Simulation summary

MACE-MPA-0+D3(BJ) (machine-learned potential) gives the zinc blende GaAs (110) surface (space group F4̄3m, cubic) (8.0 Å thick) a surface energy σ of 0.82 J/m^2. Experimentally, it has a surface energy of 0.76 J/m² (single crystal, (110) face, double cantilever beam).
DFT (r2SCAN) predicts that the (001) surface of tetragonal Mn2As (space group P4/nmm) (19.0 Å film) (remark: doubtful: it includes the strain energy of another functional's geometry) has a surface energy σ of 0.84 J/m^2.
DFT (PBE) predicts that the WFeCo₂P₂ (100) surface (space group Pmn2₁, orthorhombic) (7.2 Å thick) (remark: doubtful: it includes the strain energy of another functional's geometry) has a surface energy σ of 2.44 J/m^2.
DFT (PBE) gives the Mg₃O₂Se (112̄0) surface (space group P3̄m1, trigonal) (5.0 Å thick) a surface energy σ of 0.81 J/m^2.
PET-OMat-S (machine-learned potential) predicts that the α-CsCl (110) surface (23.0 Å thick) has a surface energy σ of 0.14 J/m^2.
PET-OMAD-S (machine-learned potential) gives the (11-20) surface of Cd2HgSeTe2 (space group P3m1) (4.5 Å film) a surface energy σ of 0.20 J/m^2.
SevenNet-0 (machine-learned potential) predicts that the Cr3S4-type FeTi₂S₄ (001) surface (5.3 Å thick) has a surface energy σ of 0.43 J/m^2.
DFT (PBE) gives the (110) surface of NbRu2Al (space group P4/mmm) (4.4 Å film) a surface energy σ of 2.20 J/m^2.
DFT (LDA) predicts that the LaPd₂Sb₂ (100) surface (space group P4/nmm, tetragonal) (4.6 Å thick) (remark: doubtful: it includes the strain energy of another functional's geometry) has a surface energy σ of 0.88 J/m^2.
DFT (PBEsol) gives the Pb₆S₃Se₂Te (100) surface (space group C2/m, monoclinic) (19.2 Å thick) a surface energy σ of 0.43 J/m^2.
vdW-DF-C09 gives the MoGeSi (110) surface (space group I4mm, tetragonal) (11.5 Å thick) (remark: doubtful: it includes the strain energy of another functional's geometry) a surface energy σ of 2.40 J/m^2.
DFT (PBE) gives the (110) surface of ZrPtSi (space group F-43m) (10.8 Å film) a surface energy σ of 1.96 J/m^2.
MEAM (force field) predicts that the CoFe₂ (010) surface (space group Cmmm, orthorhombic) (5.9 Å thick) has a surface energy σ of 2.39 J/m^2.
DFT (PBEsol) gives the BaTl₂ (101̄0) surface (space group P6₃/mmc, hexagonal) (4.5 Å thick) a surface energy σ of 0.71 J/m^2.
DFT (r2SCAN) predicts that the CrB-type NbB (001) surface (space group Cmcm, orthorhombic) (9.5 Å thick) has a surface energy σ of 3.32 J/m^2.
PBE+U predicts that the HfTiO₄ (110) surface (space group C2/m, monoclinic) (10.9 Å thick) (remark: doubtful: it includes the strain energy of another functional's geometry) has a surface energy σ of 0.74 J/m^2.
DFT (PBE) predicts that the (010) surface of iridarsenite (IrAs2) (space group P21/c) (6.1 Å film) (remark: doubtful: it includes the strain energy of another functional's geometry) has a surface energy σ of 1.32 J/m^2.
DFT (PBEsol) gives the NbP (110) surface (space group I4₁md, tetragonal) (8.2 Å thick) a surface energy σ of 2.50 J/m^2.
PET-OMAD-S (machine-learned potential) predicts that the pyrite-type RhSe₂ (001) surface (space group Pa3̄, cubic) (12.2 Å thick) has a surface energy σ of 0.49 J/m^2.
DFT (PBE) gives the Bi₄AsTe₄I (010) surface (space group C2/m, monoclinic) (4.3 Å thick) a surface energy σ of 0.18 J/m^2.
CHGNet 0.3.0 (machine-learned potential) gives the ThCr2Si2-type BaFe₂As₂ (100) surface (5.9 Å thick) a surface energy σ of 0.57 J/m^2.
PET-OMAD-S (machine-learned potential) predicts that the WTa₂ (010) surface (space group Fmmm, orthorhombic) (6.9 Å thick) has a surface energy σ of 2.82 J/m^2.
DFT (PBE) predicts that the TaNbO₅ (010) surface (space group Cm, monoclinic) (5.8 Å thick) has a surface energy σ of 0.61 J/m^2.
PET-OMAD-S (machine-learned potential) predicts that the B1 CdSe (001) surface (8.6 Å thick) has a surface energy σ of 0.32 J/m^2.